compound	case	method	remark	result
amorphous HfO2 film surface with an areal OH density of 6.7/nm²	tris(dimethylamino)(methyl)silane adsorbed, 1.19 nm² cell	r2SCAN+rVV10	one patch of a glass that a learned potential made	shortest distance from the molecule's N to the surface's H 1.74 Å; net Bader charge of the adsorbed molecule 0.08 e
OH- and NH-terminated β-Si3N4(0001) (6.0 OH/nm², 6.0 NH/nm²)	tetrakis(dimethylamido)hafnium adsorbed, 1.50 nm² cell	r2SCAN+rVV10	the slab has a lower form	shortest distance from the molecule's N to the surface's H 1.76 Å; net Bader charge of the adsorbed molecule 0.15 e
amorphous SiO2 film surface with an areal OH density of 4.1/nm²	FC6H4NH2 adsorbed, 1.45 nm² cell	r2SCAN+rVV10	one patch of a glass that a learned potential made; the slab has a lower form	shortest distance from the molecule's N to the surface's H 1.61 Å; shortest distance from the molecule's H to the surface's O 2.14 Å; net Bader charge of the adsorbed molecule 0.09 e
bare W(110)	NH3 adsorbed on a full inhibitor layer of acetic acid (bound by AcOH → C2H3O2* + ½ H2; 7.4 per nm²), 1.48 nm² cell	r2SCAN+rVV10	-	shortest distance from the molecule's N to the surface's H 2.70 Å; net Bader charge of the adsorbed molecule 0.01 e
model native oxide of Cu: Cu2O(100), bridging OH coverage 5.6 per nm²	(dimethylamino)trimethylsilane adsorbed, 1.43 nm² cell	r2SCAN+rVV10	-	shortest distance from the molecule's N to the surface's H 1.70 Å; net Bader charge of the adsorbed molecule 0.04 e
TiN(111) surface with a full O monolayer at bulk-continuation N sites, one in three O present as O-H	bis(dimethylamino)dimethylsilane adsorbed, 0.93 nm² cell	r2SCAN+rVV10	-	shortest distance from the molecule's N to the surface's H 1.51 Å; elongation of the molecule's most stretched Si-N bond on adsorption 4 %; net Bader charge of the adsorbed molecule 0.13 e